Calculated properties

Crystal	System	Method	Remark	Result
an O vacancy near the interface of HfO2/SiO2 on Si(110)	2.2 Å into the amorphous SiO2 from interface 2, the first interface of SiO2 with HfO2, at a site bonded to 1 Hf + 1 Si	DFT-HSE06	one site in one model; one charge is only metastable; this method missed its lab check	(+2/+1) charge transition level above the Si VBM -0.96 eV; thermodynamic transition level (+2/+1), energy below the conduction band minimum of Si 2.09 eV; (+2/+1) charge transition level above the a-SiO2 VBM 2.68 eV; thermodynamic transition level (+2/+1), energy below the conduction band minimum of amorphous SiO2 4.79 eV; (+2/+1) charge transition level above the a-HfO2 VBM 1.89 eV; thermodynamic transition level (+2/+1), energy below the conduction band minimum of amorphous HfO2 3.66 eV
interstitial H near the interface of HfO2 on Si(001)	0.9 Å into the Si from interface 1, the upper (001) face of Si against HfO2, bonded to 1 O at charge +1, bonded to 1 Si at charge -1	DFT-r2SCAN	one site in one model; its depth differs with its charge; the same calculation in HSE06 missed its lab check	(+1/-1) charge transition level above the Si VBM 0.39 eV
interstitial H near the interface of SiO2 on Si(001) under 1.5% biaxial tension	8.2 Å into Si from interface 1, 2 Si bonds at q = +1, 1 Si bonds at q = -1	HISS	one site in one model; a metastable level in HSE06; the same calculation in HSE06 missed its lab check	(+1/0) charge transition level above the Si VBM 0.97 eV; (0/-1) charge transition level above the Si VBM 0.96 eV
Si DB with N_2O backbonding near the Si4O5N2/Si(001) interface	4.1 Å into the a-Si4O5N2 from interface 1	HISS	one site in one model; one charge is only metastable; the same calculation in HSE06 missed its lab check	(0/-1) charge transition level above the Si VBM 1.68 eV
two-Si-backed N dangling-bond trap near the Si3N4-on-Si(001) interface	0.1 Å into the a-Si3N4 from interface 2	DFT-r2SCAN	one site in one model; the glass itself may hold the carrier; the same calculation in HSE06 missed its lab check	(0/-1) charge transition level above the Si VBM 0.00 eV